DFT results

Q: What does RPBE ΔSCF on r2SCAN+rVV10 geometries give for a surface Mo atom (bonded to 10 Mo, and to C of the adsorbate; level with the adsorbate-free surface's top heavy atom) beside intact adsorbed Mo(C6H6)2 on pristine Mo(110) (coverage 0.89 per nm²) (remark: its lab check passed, but had no case like this; partly dissociated, with a bond stretched by over 18%; at best metastable, as a reacted form is lower)?
A: The Mo 3d5/2 XPS peak position on a Fermi-referenced binding-energy scale calibrated with one measured line is 227.75 eV and the ΔBE(Mo 3d5/2) vs. the substrate peak is -0.15 eV.